Computed values

We ran DD-r2SCAN on Si_Hf-Nb_Hf in monoclinic hafnia (P2_1/c) (lowest-energy configuration for each charge state) (remark: not checked against measurements) and found that its defect relaxation volume for q = 0 is -0.1 Å³. We ran DFT-r2SCAN on Ga on As's site next to a vacancy of As in zinc-blende GaAs (F-43m) (in its lowest form at each charge) and found that its charge-state -1 relaxation volume, Fermi level pinned to the valence band edge is -5.8 Å³, its relaxation volume (charge state -1, electron reservoir at the CBM) is -23.5 Å³, its biaxial strain coefficient of the defect formation energy ((001) plane, tensile positive), lowest value over all orientations, charge state -1, Fermi energy at the valence-band edge is -12 meV/%, its maximum dE_f/dε over defect orientations for biaxial tensile strain in the (001) plane, q = -1, EF at the VBM is 65 meV/%, its lowest slope of formation energy vs. tensile strain among defect orientations, uniaxial stress along [110], charge -1, Fermi level at the valence band maximum is -21 meV/% and its upper limit over orientations of the formation energy vs. tensile strain slope, uniaxial stress along [110], charge -1, Fermi energy at the valence band edge is 85 meV/%. When Si_C-Ga_Si in 4H-silicon carbide (lowest-energy configuration for each charge state) is calculated with DD-r2SCAN (remark: not checked against measurements), the defect relaxation volume for q = 0 is 18.1 Å³, the rate of change of formation energy with (001) in-plane biaxial tensile strain at charge 0 is -438 meV/%, the minimum ∂E_form/∂ε over orientations, uniaxial tension along [100] with lateral relaxation, charge state 0 is -237 meV/% and the dE_f/dε for uniaxial stress ∥ [100] (ε > 0 in tension, q = 0, max. over orientations) is -144 meV/%. We ran DFT-HSE06 on La_Zr-La_Hf in ordered Hf0.5Zr0.5O2 (Pc) (ordered alloy, lowest-energy configuration for each charge state) (remark: not checked against measurements) and found that its defect relaxation volume for q = 0 is 29.3 Å³, its rate of change of formation energy with (001) in-plane biaxial tensile strain at charge 0 is -508 meV/% and its strain derivative of the defect formation energy under uniaxial tension along [100], charge state 0 is -132 meV/%. We ran DFT-r2SCAN on La on Zr's site next to a vacancy of O in monoclinic ZrO2 (P21/c) (in its lowest form at each charge) (remark: not checked against measurements) and found that its charge-state -1 relaxation volume, Fermi level pinned to the valence band edge is 9.7 Å³, its relaxation volume (charge state -1, electron reservoir at the CBM) is 9.6 Å³, its dΔE_f/dε for (001) in-plane biaxial strain (positive in tension), q = -1, εF = 0 at the VBM is -179 meV/% and its formation energy change per unit tensile strain under [100] uniaxial stress, q = -1, EF at the valence band maximum is -74 meV/%. When S_N-Hf_Al in 2H-aluminum nitride (lowest-energy configuration for each charge state) is calculated with DFT-HSE06 (remark: the pair may not be bound; not checked against measurements), the charge-state +2 relaxation volume, Fermi level pinned to the valence band edge is 20.4 Å³, the relaxation volume (charge state +2, electron reservoir at the CBM) is 34.4 Å³, the dΔE_f/dε for (001) in-plane biaxial strain (positive in tension), q = +2, εF = 0 at the VBM is -329 meV/% and the formation energy change per unit tensile strain under [100] uniaxial stress, q = +2, EF at the valence band maximum is -117 meV/%.